| Crystal | System | Theory | Remark | Result |
|---|---|---|---|---|
| tetragonal (P42/nmc) HfO2 doped with 6.25 at.% Sn (cation basis) | clamped to the polar phase's (001) plane at 0% biaxial strain, in its own lowest orientation, one quasi-random Hf30Sn2O64 cell | r2SCAN+rVV10 | the tetragonal cell is distorted, and is tetragonal only on average | mean Bader charge of Sn 2.61 e; mean Bader charge of Hf 2.74 e; mean Bader charge of O -1.36 e |
| ZrO2:Sn (Pca2₁, Sn on 6.25% of cation sites) | clamped to the polar phase's (001) plane at 0% biaxial strain, in its own lowest orientation, one quasi-random Zr30Sn2O64 cell | r2SCAN+rVV10 | - | mean Bader charge of Sn 2.60 e; mean Bader charge of Zr 2.69 e; mean Bader charge of O -1.34 e |